r²SCAN gives tetragonal Ra$_3$Ge$_4$Se (I4/mcm, #140) a magnetic moment per atom of 0.00 μB/atom.
r²SCANh predicts that hexagonal SrAgAs (P6$_3$/mmc, #194) has a magnetic moment per atom of 0.00 μB/atom.
r²SCAN+rVV10 gives Mg4TeSe3 (R-3m) a ρ of 4.42 g cm⁻³, a decomposition energy ΔE$_d$ (compound minus competing phases) of 34 meV atom⁻¹ and a cohesive energy of 3.56 eV atom⁻¹.
r²SCAN+rVV10 gives trigonal CuMg$_3$AlTe$_5$ (P3m1, #156) (spin-paired calculation) a V/N of 26.9 Å3/atom.
r²SCAN predicts that trigonal Ba$_6$CaNi$_2$W$_3$O$_{18}$ (P$\bar{3}$m1, #164) has a modulus of rigidity (G) of 60 GPa and an elastic modulus of 154 GPa.
r²SCAN predicts that hexagonal ScZr$_2$N$_2$Te (P6$_3$/mmc, #194) has an E$_f$ of -1.50 eV atom⁻¹.
the study of doping limits (r²SCAN+rVV10, against HSE06's band edges) gives monoclinic In$_7$As$_5$Te$_3$ (Cm, #8) an n-type dopability limit below the conduction-band minimum (CBM) of -0.37 eV and a p-type pinning energy relative to the VBM of 0.81 eV.
r²SCAN+rVV10 predicts that monoclinic AsPS$_3$ (P2$_1$/c, #14) has a ρ of 2.90 g cm⁻³, a decomposition energy ΔE$_d$ (compound minus competing phases) of 38 meV atom⁻¹ and a cohesive energy of 3.34 eV atom⁻¹.
r²SCAN predicts that tetragonal Mg$_3$CdO$_4$ (I4/mmm, #139) has a calculated E$_{gap}$ of 1.93 eV.
r²SCAN predicts that WMnIr2 (P4/mmm) has a √⟨v_F²⟩ of 5.22 10⁵ m/s, an ω$_p$ (E ∥ a) of 5.67 eV, a plasma frequency along the b axis of 5.67 eV and a plasma frequency for light polarized along c of 2.55 eV.
r²SCAN predicts that trigonal KAlW$_2$O$_8$ (P$\bar{3}$m1, #164) has a self-trapping energy E$_{ST}$ for electrons of 1.00 eV, a separation between the self-trapped electron level and the bottom of the conduction band of 2.42 eV and a W-centered electron polaron level depth of 2.42 eV.
HSEsol predicts that orthorhombic YGaN$_2$ (Pna2$_1$, #33) has an E$_f$ of -1.11 eV atom⁻¹.